Computed values

formula & space group & case & functional & remark & cleavage energy [J/m2] \\
\hline
monoclinic palladium selenite & P2$_{1}$/m & sheet, 1L & rev-vdW-DF2 & - & 0.40 \\
monoclinic BiSbTe$_{3}$ & P2/m & sheet, 2 ML & PBE+D3(BJ) & - & 0.45 \\
rhombohedral GST124 & R3m & sheet, 1L & r2SCAN+rVV10 & - & 0.33 \\
3R-molybdenum diselenide & - & sheet, 1L & DFT-LDA & - & 0.32 \\
rhombohedral BiSbSeTe$_{2}$ & R3m & sheet, 2 ML & PBE+D3(BJ) & - & 0.49 \\
SnGeS4 & I41/a & sheet, 1 layer & rev-vdW-DF2 & - & 0.36 \\
monoclinic Ge$_{2}$SSe & P2$_{1}$/m & sheet, 3 ML & rev-vdW-DF2 & doubtful & 0.47 \\
ScAlSe3 & P3m1 & sheet, 1 layer & r2SCAN+D3(BJ) & - & 0.40 \\
trigonal In$_{2}$SeS & P$\bar{3}$m1 & sheet, 3 ML & PBE+D3(BJ) & - & 0.30 \\
hexagonal boron nitride & P$\bar{6}$m2 & sheet, 2 ML & rev-vdW-DF2 & - & 0.38 \\
PbSeO3 & P21/m & sheet, 1 layer & rev-vdW-DF2 & - & 0.67 \\
β-InSe & P63/mmc & sheet, 2 layers & PET-OMAD-S+D3(BJ) (machine-learned potential) & - & 0.50 \\
monoclinic arsenic telluride & C2/m & sheet, 4 ML & PBE+D3(BJ) & - & 0.64 \\
monoclinic SnSSe & Cm & sheet, 1L & PET-OMat-S+D3(BJ) (machine-learned potential) & - & 0.33 \\
3R-MoS2 & R3m & sheet, 5 layers & PBE+D3(BJ) & - & 0.55 \\
trigonal indium gallium selenide InGaSe$_{2}$ & P3m1 & sheet, 3 ML & PBE+D3(BJ) & - & 0.31 \\
orthorhombic tungsten molybdenum sulfide WMoS$_{4}$ & Pmma & sheet, 2 ML & PET-OMat-S+D3(BJ) (machine-learned potential) & - & 0.52 \\
orthorhombic GaTeCl & Pnnm & sheet, 1L & PBE+D3(BJ) & - & 0.26 \\
orthorhombic bismuth selenide & - & sheet, 2 ML & rVV10 & - & 0.56 \\
3R-niobium disulfide & R3m & sheet, 2 ML & PBE+D3(BJ) & - & 0.58 \\
rhombohedral GeSb$_{2}$Se$_{4}$ & R3m & sheet, 1L & rev-vdW-DF2 & - & 0.39 \\
monoclinic Sn$_{2}$TaS$_{5}$Se & Cm & sheet, 2 ML & PBE+D3(BJ) & - & 0.36 \\
alpha-GeSe & Pnma & sheet, 2 layers & rev-vdW-DF2 & - & 0.50 \\
monoclinic WSSe & Cm & sheet, 3 ML & PET-OMat-S+D3(BJ) (machine-learned potential) & - & 0.55 \\